First-principles data

TaPtSe4 (C2/c) (+1.5% uniaxial strain along [010]) was studied in PBE+D3(BJ), where its longest distance from Se to its first shell of neighbours equals 2.668 Å and its mean transverse strain equals -0.546 %. dibismuth triselenide (Pnma, No. 62) (-2.4% (010) biaxial strain) was studied in PBE+D3(BJ), where its longest distance from Se to its first shell of neighbours equals 3.092 Å and its strain normal to the (010) plane equals 1.916 %. Cs3Bi7Se12 (Cm) (-1% uniaxial strain along [100]) was studied in GGA-PBEsol, where its longest distance from Se to its first shell of neighbours equals 3.185 Å and its mean transverse strain equals 0.277 %. Within r²SCAN, the thallium silver selenide TlAg3Se2 (C2/m, No. 12) (-1.6% (001) biaxial strain) is found to have a longest distance from Se to its first shell of neighbours of 2.773 Å and a strain normal to the (001) plane of 2.518 %. GaAsP2Se6 (P2_1, No. 4) (-1% (100) biaxial strain) was studied in GGA-PBEsol, where its longest distance from Se to its first shell of neighbours equals 2.552 Å and its strain normal to the (100) plane equals 0.413 %. Within PBE+D3(BJ), P4S3Se3 (Cm, No. 8) (+1.2% (001) biaxial strain) is found to have a longest distance from Se to its first shell of neighbours of 2.586 Å and a strain normal to the (001) plane of -0.729 %. the cadmium tin mercury selenide CdSnHg2Se4 (Pmmm, No. 47) (-1.5% (001) biaxial strain) was studied in GGA-PBEsol, where its longest distance from Se to its first shell of neighbours equals 2.901 Å and its strain normal to the (001) plane equals 1.557 %. Within GGA-PBEsol, AlGaV2Se8 (C2) (-0.75% biaxial strain in the (001) plane) is found to have a longest distance from Se to its first shell of neighbours of 2.426 Å and a strain normal to the (001) plane of 0.504 %. In2Ga2SeTe3 (Fmm2, No. 42) was studied in GGA-PBE, where its longest distance from Se to its first shell of neighbours equals 2.466 Å. triiron tetraselenide (C2/m, No. 12) (-0.8% (010) biaxial strain) was studied in GGA-PBEsol, where its longest distance from Se to its first shell of neighbours equals 2.514 Å. Within GGA-PBE, Nb2Se3 (P21/m) (-1.2% uniaxial strain along [100]) is found to have a longest distance from Se to its first shell of neighbours of 2.956 Å and a mean transverse strain of 0.291 %. Within rev-vdW-DF2, Ge2SSe (Pmn2_1, No. 31) (-1.2% (010) biaxial strain) is found to have a longest distance from Se to its first shell of neighbours of 2.599 Å and a strain normal to the (010) plane of 0.449 %. Within GGA-PBEsol, Pb4Se3Te (C2/m, No. 12) (+1.5% (100) biaxial strain) is found to have a longest distance from Se to its first shell of neighbours of 3.096 Å and a strain normal to the (100) plane of -1.655 %. Within rev-vdW-DF2, SnGe3Se3Te (Pm, No. 6) (-1.5% (001) biaxial strain) is found to have a longest distance from Se to its first shell of neighbours of 2.870 Å and a strain normal to the (001) plane of 0.781 %. Within r²SCAN+rVV10, Mo3VSe4Te4 (Cm, No. 8) (-0.5% [100] uniaxial strain) is found to have a longest distance from Se to its first shell of neighbours of 2.542 Å and a mean transverse strain of 0.045 %. Within GGA-PBE, copper iron tin selenide (Fmm2, No. 42) (-1.6% (100) biaxial strain) is found to have a longest distance from Se to its first shell of neighbours of 2.667 Å and a strain normal to the (100) plane of 1.392 %.